Calculated properties

According to PBEsol+DMFT, tetragonal Ga3Mn (100) (P4_2/mnm) (6.2 Å film) has a largest paramagnetic-state d-shell local moment at long times of 3.060 Bohr magnetons and a highest instantaneous on-site magnetic moment of the d electrons of 3.305 Bohr magnetons.
According to r2SCAN meta-GGA, a (10-10) film of FeGa2Al6 (about 12 Å thick (on the ordered crystal's own axes), with Tl for the outermost Al) has a density of states within about 0.2 eV of the Fermi energy of 0.362 states/eV per atom, an electron spin polarization in an energy window around E_F of -12.35 % and a maximum atom-resolved spin moment of 1.152 Bohr magnetons.
According to DFT-LDA, η2-AlCu (C2/m) has a density of states within about 0.4 eV of the Fermi energy of 0.211 states/eV per atom.
At the HISS level, a nanosheet of rhombohedral S4Se2Sn3 (R3) (3 layers) (remark: doubtful) shows a conduction band minimum below the vacuum level of 4.88 eV.